Simulation summary

We ran HSE06+rVV10 on r2SCAN+rVV10 geometries on one Li atom on free-standing monolayer 1T-PtS2 with two S vacancies, one in each face and as close as they can be (where it lands, in a periodic sheet of 46 atoms) and found that its top filled electronic level, measured from the vacuum level on the side where the atom sits is -5.66 eV and its energy of the lowest unoccupied state referenced to the atom-side vacuum level is -4.47 eV. When the reaction toluidine → C7H8N* + H* (by N-H scission; toluidine = p-toluidine) on clean (111) surface of copper (0.88 nm² cell) is calculated with r2SCAN+rVV10 (remark: not checked against measurements), the reaction energy to the adsorbed products relative to the separated reactants (annealed surface) is -0.94 eV. When an N atom (in C3H9AlNO; bonded to 2 H and Al) of the adsorbed product of the step N-AlMe(OiPr)* + NH3 → N-Al(NH2)(OiPr)* + CH4 (earlier: AlMe2(OiPr) monomer binds at N-H and loses Me as CH4) on NH2- and NH-covered beta-phase Si3N4(0001) (6.0 and 6.0 per nm², respectively) (coverage 0.67 per nm²) is calculated with r2SCAN ΔSCF on r2SCAN+rVV10 geometries (remark: its lab check passed, but had no case like this; the product may have lower forms), the N 1s core-level binding energy (CLBE, from the surface's pre-adsorption vacuum level, aligned to one measured peak) is 401.48 eV, the N 1s binding energy shift relative to the substrate peak is 1.06 eV, the initial-state term of ΔEB(N 1s) relative to the substrate line is 0.00 eV and the N 1s core-level shift from the substrate line (final-state part only) is 1.06 eV. When a vacuum-separated ZrO2 (001) slab containing 6 cation planes and constructed from the tetragonal structure (space group P42/nmc) (indexed on a 3.6 × 3.6 × 5.2 Å cell, with 2 NH3 taken up on each face per 26 Å² cell) is calculated with one-shot HSE06 on r2SCAN+rVV10 orbitals and geometries (remark: not checked against measurements; it may have no barrier to the lower form; sensitive to the arrangement of H; only metastable; the k-mesh can miss a band edge), the electron affinity from the bulk CBM, averaged over both surfaces is -0.58 eV. We ran PBEsol on rescaled r2SCAN geometries on C trapped at a vacancy in Ru in P63/mmc, no. 194 (remark: not checked against measurements) and found that its log10 of the vacancy-to-host-atom ratio at which half of the carbon is trapped at 100 °C is -14.2, its log10 of the vacancy-to-host-atom ratio at which half of the carbon is trapped at 400 °C is -8.3 and its log10 of the vacancy-to-host-atom ratio at which half of the carbon is trapped at 800 °C is -5.6. We ran r2SCAN on r2SCAN+rVV10 geometries on a C atom (bonded to O, and to Si of the surface) of intact adsorbed CO on clean Si(100)-p(2×2) surface with asymmetric dimers (coverage 0.85 per nm²) (remark: less sure, as electrons probably drifted into a level that the hole pulls down) and found that its Bader charge of C with the core hole (hole charge included) is 0.06 e and its gain in QTAIM electron population of the adsorbate due to the core hole (exaggerates the charge transfer) is 0.98. We ran r2SCAN ΔSCF on an O atom (bonded to 1 Hf at 1.93 Å, 1 Ti at 2.00 Å and 1 La at 2.18 Å; bonded to the added La; 1.9 Å into the monoclinic HfO2(010) from the electrode's outer plane) at La on Hf's site (2.8 Å into the monoclinic HfO2(010) from the electrode's outer plane) in a stack of monoclinic HfO2(010) between TiN(001) electrodes (remark: atoms' shifts narrowly missed their lab check; one small model of the interface; the stack has a lower, rebuilt form) and found that its ΔBE (O 1s, same atom, with defect minus without) is -0.70 eV. We ran rev-vdW-DF2 on solid Ga(acac)(Me)2 (molecular crystal, space group P-1, 2 formula units per primitive cell, hypothetical packing copied from the In analogue) (remark: this method missed its lab check on differences between like compounds) and found that its zero-point contribution to ΔH_sub is -4.6 kJ/mol.